SCAN run on CoPdAu2In in No. 156 (remark: not the ground state; doubtful: it includes the strain energy of another functional's geometry) finished: formation energy = -0.15 eV/atom
r²SCAN+rVV10 run on YSc2GaN4 in No. 25 finished: formation energy = -1.48 eV/atom
PET-OMat-S (machine-learned potential) run on PtCuPS2 in No. 36 finished: formation energy = -0.44 eV/atom
GGA-PBEsol run on KLi3AgNBr2 in No. 160 finished: formation energy = -0.84 eV/atom
WC run on Al4P3As in No. 160 (remark: doubtful: it includes the strain energy of another functional's geometry) finished: formation energy = -0.56 eV/atom
DFT-LDA run on WMoPt2 in I4/mmm finished: formation energy = -0.26 eV/atom
OFR2 run on Ga2AlPAs2 in No. 44 (remark: doubtful: it includes the strain energy of another functional's geometry) finished: formation energy = -0.47 eV/atom
r²SCAN+D4 run on AgGaSe2O8 in No. 12 finished: formation energy = -0.94 eV/atom
SCAN+rVV10 run on CaCd2ZnSe4 in No. 160 finished: formation energy = -0.96 eV/atom
GGA-PBEsol run on Sc6TeO12 in R-3 finished: formation energy = -3.15 eV/atom
DFT-LDA run on Hg2SnSiBi4 in No. 82 (remark: doubtful: it includes the strain energy of another functional's geometry) finished: formation energy = 0.20 eV/atom
BLYP run on YCuNiP2 in No. 119 finished: formation energy = -0.69 eV/atom
HSE06 hybrid DFT run on Cd3BiI3 in No. 6 finished: formation energy = -0.53 eV/atom
r2SCAN meta-GGA run on Mn6Se4TeS in No. 8 finished: formation energy = -0.85 eV/atom
HSE06 hybrid DFT run on ScAlPAs in R3m finished: formation energy = -0.87 eV/atom
GGA-PBEsol run on Co4AsP3SeS3 in No. 146 finished: formation energy = -0.62 eV/atom
r2SCAN meta-GGA run on alpha-sodium aluminate finished: formation energy = -2.85 eV/atom [experiment: NaAlO2 (Pna21): formation enthalpy -1133.1 kJ/mol, or -2.9359 eV/atom (298 K)]
GGA-PBEsol run on Zn2Cd3S3Te2 in R3m finished: formation energy = -0.51 eV/atom
DFT-LDA run on calcium metatantalate in No. 44 (remark: doubtful: it includes the strain energy of another functional's geometry) finished: formation energy = -3.34 eV/atom
GGA-PBEsol run on BaMoS4 in I41/a finished: formation energy = -0.99 eV/atom
r2SCAN meta-GGA run on Cd3Mg2SSe4 in No. 160 finished: formation energy = -1.05 eV/atom
WC run on Rb2TeSOF4 in No. 8 (remark: doubtful: it includes the strain energy of another functional's geometry) finished: formation energy = -1.87 eV/atom
GGA-PBEsol run on Mg3Sc4Cu in No. 123 finished: formation energy = -0.08 eV/atom
HSE06 hybrid DFT run on MgSnF6 in Fm-3m finished: formation energy = -3.05 eV/atom
r2SCAN meta-GGA run on CuYGe in No. 186 (remark: doubtful) finished: formation energy = -0.78 eV/atom
r2SCAN meta-GGA run on Mg2Cd3O5 in No. 44 finished: formation energy = -1.82 eV/atom
PET-OMat-S (machine-learned potential) run on Ga2Al2AsSb3 in P3m1 finished: formation energy = -0.16 eV/atom
MS-B86bl run on Pt2B in No. 123 finished: formation energy = -0.14 eV/atom
HSE06 hybrid DFT run on TaW2MoP4 in No. 5 (remark: doubtful: it includes the strain energy of another functional's geometry) finished: formation energy = -0.67 eV/atom
PET-MAD-S 1.6 (machine-learned potential) run on K2AgRhF6 in No. 225 finished: formation energy = -2.24 eV/atom
HSE06 hybrid DFT run on ZrTaNb2 in No. 225 finished: formation energy = 0.12 eV/atom
HSE06+D3(BJ) run on Pt2TeSSe2 in No. 12 (remark: doubtful: it relaxed to a cell whose proportions differ from the given one's by over 8%) finished: formation energy = -0.44 eV/atom